Relaxed structures from a DFT study of these cases, among others:
- the reaction ScBr* + F* + HBr(g) → ScBr2* + HF(g) at a top Sc atom (originally bonded to 6 F) on ScF3(100) at its sixfold site
- the reaction ScBr2* + F* → Sc vacancy + ScFBr2(g) at a top Sc atom (originally bonded to 6 F) on ScF3(100) at its sixfold site
- the reaction Sc* + 3 F* → Sc vacancy + ScF3(g) at a top Sc atom (originally bonded to 6 F) on ScF3(100) at its sixfold site
- the reaction Sc* + 3 F* + 2 HBr(g) → Sc vacancy + ScFBr2(g) + 2 HF(g) at a top Sc atom (originally bonded to 6 F) on ScF3(100) at its sixfold site
- the etch reaction ScF3(s) + 2 HBr(g) → ScFBr2(g) + 2 HF(g) of bulk ScF3 (Pm-3m)
- the reaction ScBr* + F* + SiBr4(g) → ScBr2* + SiFBr3(g) at a top Sc atom (originally bonded to 6 F) on ScF3(100) at its sixfold site
- the reaction Sc* + 3 F* + 2 SiBr4(g) → Sc vacancy + ScFBr2(g) + 2 SiFBr3(g) at a top Sc atom (originally bonded to 6 F) on ScF3(100) at its sixfold site
- a top Sc atom (originally bonded to 6 F) carrying 1 Br (the surface has 1 F fewer) on ScF3(100) at its sixfold site

They can include metastable forms and reference structures, such as a clean host or a free molecule. Learned potentials proposed many of the starting structures, and made any amorphous part.

A slab (Br2F88Sc30), relaxed in r2SCAN+rVV10 with the first 35 atoms held:
120
Lattice="12.7155 0 0 0 12.7155 0 0 0 32.5" pbc="T T F"
F 8.837 1.39 6.002
F 1.21 3.934 6.002
F 6.298 6.477 6
F 11.379 9.02 6.001
F 3.749 11.561 6.002
Sc 8.912 1.263 7.825
Sc 1.282 3.806 7.824
Sc 6.368 6.349 7.822
Sc 11.455 8.892 7.823
Sc 3.825 11.435 7.824
F 10.866 0.598 7.906
F 0.639 1.844 7.917
F 3.237 3.141 7.907
F 5.725 4.387 7.915
F 8.323 5.684 7.906
F 10.812 6.931 7.918
F 0.694 8.227 7.903
F 3.183 9.474 7.919
F 5.78 10.771 7.904
F 8.268 12.017 7.918
F 4.487 0.663 8.087
F 6.963 1.904 8.101
F 9.573 3.205 8.089
F 12.049 4.447 8.099
F 1.943 5.748 8.091
F 4.419 6.989 8.096
F 7.029 8.292 8.088
F 9.506 9.533 8.1
F 12.117 10.835 8.087
F 1.877 12.076 8.102
Sc 0.005 0.001 8.293
Sc 5.091 2.544 8.293
Sc 10.177 5.087 8.293
Sc 2.548 7.63 8.292
Sc 7.634 10.173 8.293
F 8.971 1.088 9.97
F 1.317 3.681 9.999
F 6.444 6.238 9.98
F 11.5 8.801 9.99
F 3.856 11.331 9.974
F 12.657 0.17 10.209
F 5.018 2.683 10.207
F 10.087 5.241 10.2
F 2.497 7.815 10.199
F 7.594 10.322 10.208
F 9.481 3.204 11.78
Sc 8.91 1.283 11.916
F 1.879 5.748 11.881
Sc 6.365 6.359 11.932
F 12.029 10.838 11.901
Sc 3.818 11.431 11.928
F 4.404 0.65 12.006
F 6.979 1.85 11.981
Sc 1.281 3.815 11.973
F 4.442 6.946 11.987
F 6.952 8.29 12.005
Sc 11.452 8.895 11.967
F 12.048 4.391 12.057
F 10.875 6.954 12.09
F 9.511 9.479 12.061
F 5.738 10.862 12.136
F 1.888 12.037 12.051
F 10.826 0.706 12.235
F 0.688 1.883 12.236
F 3.198 3.21 12.224
F 5.786 4.438 12.206
Sc 10.166 5.07 12.229
F 8.284 5.788 12.244
F 0.656 8.304 12.205
F 3.233 9.519 12.216
F 8.332 12.083 12.243
Sc 12.708 12.701 12.244
Sc 5.095 2.534 12.265
Sc 2.544 7.612 12.252
Sc 7.636 10.182 12.261
F 8.865 1.534 14
F 1.283 4.175 13.99
F 6.283 6.497 14.01
F 11.439 9.086 14.02
F 3.813 11.534 14.002
F 9.954 4.384 14.11
F 5.223 2.389 14.214
F 2.62 7.437 14.203
F 7.564 10.112 14.217
F 12.642 12.304 14.205
F 10.584 6.707 14.714
F 0.607 1.912 15.076
Sc 11.215 8.307 15.834
Sc 8.916 1.351 15.909
F 3.124 3.047 15.95
Sc 1.231 3.685 15.907
Sc 6.29 6.364 15.922
F 0.435 7.836 15.924
Sc 3.802 11.384 15.911
Sc 10.16 5.138 15.962
F 9.417 9.144 16.039
Sc 0.097 0.26 16.101
F 10.85 0.828 16.101
F 12.035 4.424 16.075
F 5.739 4.463 16.108
F 3.064 9.542 16.068
F 8.385 12.144 16.059
F 8.215 5.733 16.166
F 5.658 10.746 16.209
F 1.974 12.206 16.174
F 4.495 0.506 16.281
F 7.061 1.883 16.307
Sc 5.062 2.497 16.34
F 4.429 6.916 16.294
Sc 2.433 7.518 16.327
F 6.88 8.21 16.334
Sc 7.654 10.159 16.333
F 1.912 5.511 16.369
F 9.5 3.229 16.478
F 10.729 6.732 17.108
Br 12.012 10.64 17.147
Br 0.663 2.017 18.04
F 2.334 7.786 18.132
F 7.78 10.329 18.149
F 4.969 2.66 18.161

A slab (Br2F88Sc30), relaxed in r2SCAN+rVV10 with the first 35 atoms held:
120
Lattice="12.7155 0 0 0 12.7155 0 0 0 32.5" pbc="T T F"
F 8.837 1.39 6.002
F 1.21 3.934 6.002
F 6.298 6.477 6
F 11.379 9.02 6.001
F 3.749 11.561 6.002
Sc 8.912 1.263 7.825
Sc 1.282 3.806 7.824
Sc 6.368 6.349 7.822
Sc 11.455 8.892 7.823
Sc 3.825 11.435 7.824
F 10.866 0.598 7.906
F 0.639 1.844 7.917
F 3.237 3.141 7.907
F 5.725 4.387 7.915
F 8.323 5.684 7.906
F 10.812 6.931 7.918
F 0.694 8.227 7.903
F 3.183 9.474 7.919
F 5.78 10.771 7.904
F 8.268 12.017 7.918
F 4.487 0.663 8.087
F 6.963 1.904 8.101
F 9.573 3.205 8.089
F 12.049 4.447 8.099
F 1.943 5.748 8.091
F 4.419 6.989 8.096
F 7.029 8.292 8.088
F 9.506 9.533 8.1
F 12.117 10.835 8.087
F 1.877 12.076 8.102
Sc 0.005 0.001 8.293
Sc 5.091 2.544 8.293
Sc 10.177 5.087 8.293
Sc 2.548 7.63 8.292
Sc 7.634 10.173 8.293
F 8.916 1.197 9.993
F 1.225 3.714 9.969
F 6.406 6.236 9.982
F 11.498 8.821 9.976
F 3.809 11.377 10.003
F 0.048 0.096 10.213
F 5.121 2.658 10.207
F 10.136 5.178 10.212
F 2.495 7.75 10.208
F 7.66 10.265 10.202
F 3.223 3.318 11.863
Sc 1.284 3.808 11.922
Sc 6.364 6.356 11.937
Sc 11.446 8.898 11.931
F 10.857 0.765 11.978
Sc 8.899 1.269 11.972
F 6.933 1.789 12.042
F 1.778 5.764 12.011
F 4.41 6.873 12.044
F 6.893 8.297 12.008
F 11.988 10.849 12.049
F 5.774 10.907 11.991
Sc 3.825 11.439 11.981
F 4.339 0.692 12.077
F 9.407 3.234 12.079
F 12.047 4.321 12.122
F 10.938 6.957 12.134
F 9.502 9.429 12.083
F 0.766 1.871 12.242
Sc 5.072 2.557 12.243
F 5.858 4.412 12.245
F 8.303 5.843 12.173
F 0.67 8.386 12.173
F 3.28 9.499 12.205
F 1.866 11.982 12.182
F 8.375 12.043 12.198
Sc 12.699 0.012 12.254
Sc 10.178 5.086 12.27
Sc 2.539 7.624 12.27
Sc 7.622 10.175 12.262
F 9.067 1.279 14.026
F 1.456 3.865 14.014
F 6.333 6.476 14.018
F 11.398 8.951 14.005
F 4.131 11.439 14.004
F 4.382 2.776 14.125
F 12.302 0.054 14.218
F 10.22 5.125 14.228
F 2.531 7.471 14.222
F 7.519 10.087 14.218
F 6.693 2.122 14.711
F 1.893 12.092 15.09
Sc 8.299 1.503 15.839
Sc 1.341 3.797 15.929
Sc 6.345 6.433 15.934
Sc 11.367 8.916 15.919
Sc 3.672 11.488 15.925
F 7.83 12.284 15.936
Sc 5.132 2.557 15.971
F 9.136 3.303 16.036
F 3.046 9.592 15.987
F 4.415 0.683 16.084
F 0.823 1.858 16.099
F 12.145 4.324 16.148
F 9.537 9.656 16.146
Sc 0.248 12.614 16.116
F 5.732 4.502 16.174
F 8.211 5.844 16.25
F 4.463 6.981 16.248
F 10.747 7.058 16.234
F 0.506 8.213 16.168
F 12.201 10.734 16.211
Sc 10.153 5.062 16.343
F 1.885 5.654 16.296
F 6.917 8.29 16.302
Sc 7.513 10.287 16.346
Sc 2.489 7.653 16.352
F 5.506 10.804 16.351
F 3.22 3.215 16.491
F 6.728 1.995 17.112
Br 10.63 0.712 17.154
Br 2.015 12.074 18.056
F 10.238 4.96 18.167
F 2.514 7.759 18.179
F 7.733 10.404 18.157

A slab (Br2F88Sc30), relaxed in r2SCAN+rVV10 with the first 35 atoms held:
120
Lattice="12.7155 0 0 0 12.7155 0 0 0 32.5" pbc="T T F"
F 8.837 1.39 6.002
F 1.21 3.934 6.002
F 6.298 6.477 6
F 11.379 9.02 6.001
F 3.749 11.561 6.002
Sc 8.912 1.263 7.825
Sc 1.282 3.806 7.824
Sc 6.368 6.349 7.822
Sc 11.455 8.892 7.823
Sc 3.825 11.435 7.824
F 10.866 0.598 7.906
F 0.639 1.844 7.917
F 3.237 3.141 7.907
F 5.725 4.387 7.915
F 8.323 5.684 7.906
F 10.812 6.931 7.918
F 0.694 8.227 7.903
F 3.183 9.474 7.919
F 5.78 10.771 7.904
F 8.268 12.017 7.918
F 4.487 0.663 8.087
F 6.963 1.904 8.101
F 9.573 3.205 8.089
F 12.049 4.447 8.099
F 1.943 5.748 8.091
F 4.419 6.989 8.096
F 7.029 8.292 8.088
F 9.506 9.533 8.1
F 12.117 10.835 8.087
F 1.877 12.076 8.102
Sc 0.005 0.001 8.293
Sc 5.091 2.544 8.293
Sc 10.177 5.087 8.293
Sc 2.548 7.63 8.292
Sc 7.634 10.173 8.293
F 9.001 1.156 9.991
F 1.358 3.67 9.973
F 6.438 6.242 9.969
F 11.542 8.812 9.967
F 3.927 11.321 9.99
F 12.611 0.139 10.21
F 4.943 2.679 10.2
F 10.085 5.2 10.204
F 2.472 7.779 10.205
F 7.518 10.313 10.209
F 6.967 1.877 11.844
Sc 1.292 3.804 11.924
Sc 6.375 6.349 11.923
Sc 11.45 8.89 11.918
Sc 3.815 11.436 11.944
F 1.89 12.048 11.87
Sc 8.897 1.263 11.965
F 9.543 3.181 12.049
F 12.085 4.415 11.962
F 1.898 5.726 11.966
F 4.447 6.965 11.992
F 6.973 8.273 11.983
F 9.528 9.508 11.955
F 4.435 0.637 12.057
F 10.854 6.983 12.122
F 12.06 10.819 12.068
F 10.826 0.647 12.237
F 0.67 1.896 12.222
F 3.191 3.191 12.238
F 5.76 4.445 12.159
F 8.283 5.741 12.217
F 0.646 8.293 12.21
F 3.217 9.523 12.216
F 8.307 12.055 12.2
Sc 0.017 12.709 12.247
Sc 5.111 2.535 12.255
Sc 10.194 5.076 12.261
Sc 2.553 7.616 12.262
Sc 7.636 10.16 12.272
F 5.718 10.831 12.302
F 8.551 1.448 13.968
F 1.199 3.971 13.992
F 6.292 6.476 13.991
F 11.331 8.954 13.987
F 3.56 11.594 14.014
F 5.251 2.497 14.206
F 10.348 5.069 14.206
F 2.58 7.443 14.211
F 7.758 9.946 14.215
F 0.397 12.524 14.212
F 10.781 0.657 15.035
Sc 8.983 1.237 15.891
Sc 1.314 3.807 15.899
Sc 6.401 6.348 15.906
Sc 11.469 8.884 15.898
Sc 3.91 11.406 15.9
F 8.367 12.046 15.947
F 8.282 5.726 16.04
F 3.282 9.52 15.956
F 5.741 10.757 16.029
Sc 12.371 0.108 16.085
F 4.577 0.547 16.076
F 0.535 1.94 16.053
F 3.158 3.1 16.057
F 9.619 3.125 16.052
F 0.645 8.347 16.114
F 11.944 10.841 16.103
F 5.797 4.473 16.187
F 10.92 7.008 16.17
Sc 5.172 2.504 16.345
F 12.196 4.431 16.328
Sc 10.221 5.054 16.344
F 1.949 5.643 16.296
F 4.532 6.941 16.26
Sc 2.588 7.616 16.345
F 7.024 8.185 16.326
F 7.132 1.855 16.355
F 9.628 9.434 16.369
Sc 7.702 10.148 16.355
Br 1.883 12.067 17.457
Br 10.672 0.662 18.019
F 4.946 2.523 18.158
F 10.063 5.097 18.166
F 2.538 7.805 18.162
F 7.558 10.392 18.16

A slab (Br2F88Sc30), relaxed in r2SCAN+rVV10 with the first 35 atoms held:
120
Lattice="12.7155 0 0 0 12.7155 0 0 0 32.5" pbc="T T F"
F 8.837 1.39 6.002
F 1.21 3.934 6.002
F 6.298 6.477 6
F 11.379 9.02 6.001
F 3.749 11.561 6.002
Sc 8.912 1.263 7.825
Sc 1.282 3.806 7.824
Sc 6.368 6.349 7.822
Sc 11.455 8.892 7.823
Sc 3.825 11.435 7.824
F 10.866 0.598 7.906
F 0.639 1.844 7.917
F 3.237 3.141 7.907
F 5.725 4.387 7.915
F 8.323 5.684 7.906
F 10.812 6.931 7.918
F 0.694 8.227 7.903
F 3.183 9.474 7.919
F 5.78 10.771 7.904
F 8.268 12.017 7.918
F 4.487 0.663 8.087
F 6.963 1.904 8.101
F 9.573 3.205 8.089
F 12.049 4.447 8.099
F 1.943 5.748 8.091
F 4.419 6.989 8.096
F 7.029 8.292 8.088
F 9.506 9.533 8.1
F 12.117 10.835 8.087
F 1.877 12.076 8.102
Sc 0.005 0.001 8.293
Sc 5.091 2.544 8.293
Sc 10.177 5.087 8.293
Sc 2.548 7.63 8.292
Sc 7.634 10.173 8.293
F 9.005 1.178 9.975
F 1.365 3.773 9.985
F 6.429 6.244 9.971
F 11.537 8.875 9.994
F 3.854 11.345 9.97
F 12.617 0.027 10.217
F 5.003 2.694 10.205
F 10.07 5.098 10.202
F 2.464 7.722 10.213
F 7.575 10.298 10.203
Sc 8.91 1.277 11.927
Sc 1.283 3.808 11.945
Sc 6.368 6.362 11.925
F 10.837 6.964 11.941
Sc 3.827 11.447 11.923
F 4.434 0.657 11.989
F 0.665 1.894 11.983
F 6.995 1.907 11.951
F 4.449 6.981 11.973
F 6.997 8.281 12.011
Sc 11.454 8.886 11.971
F 9.541 9.551 12.042
F 9.547 3.183 12.097
F 12.082 4.435 12.051
F 1.899 5.723 12.14
F 5.728 10.835 12.14
F 1.897 12.055 12.072
F 10.814 0.646 12.237
F 3.192 3.2 12.234
F 5.744 4.457 12.207
F 8.266 5.737 12.183
F 0.663 8.299 12.218
F 3.213 9.544 12.181
F 12.078 10.821 12.186
F 8.288 12.091 12.157
Sc 0.008 0.013 12.263
Sc 5.101 2.546 12.263
Sc 10.182 5.1 12.264
Sc 2.561 7.633 12.282
Sc 7.639 10.181 12.264
F 8.783 1.357 13.996
F 1.151 3.69 14.025
F 6.299 6.505 13.994
F 11.266 8.58 13.979
F 3.828 11.577 13.994
F 0.183 0.379 14.236
F 5.236 2.383 14.211
F 10.192 5.174 14.22
F 2.723 7.562 14.233
F 7.592 10.161 14.215
F 12.073 10.774 15.049
Sc 8.907 1.324 15.906
F 3.189 3.246 15.92
Sc 1.312 3.909 15.937
Sc 6.374 6.406 15.912
Sc 11.484 8.978 15.904
Sc 3.838 11.488 15.907
F 0.666 8.33 15.957
F 10.766 0.519 16.088
F 9.623 3.152 16.135
F 5.778 4.512 16.069
F 12.165 4.568 16.071
F 9.597 9.619 16.071
F 1.877 11.94 16.132
Sc 12.605 12.363 16.109
F 8.239 5.776 16.212
F 6.995 8.265 16.22
F 3.286 9.608 16.171
F 5.701 10.901 16.191
F 8.264 12.183 16.169
F 4.372 0.636 16.297
F 7.074 1.942 16.335
Sc 5.098 2.586 16.34
F 1.958 5.713 16.257
F 10.85 7.126 16.341
Sc 10.215 5.164 16.366
F 4.531 6.991 16.354
Sc 2.574 7.693 16.372
Sc 7.664 10.215 16.359
Br 0.64 1.881 17.478
Br 12.086 10.645 18.035
F 4.935 2.745 18.154
F 10.24 4.965 18.182
F 2.399 7.775 18.189
F 7.692 10.233 18.187
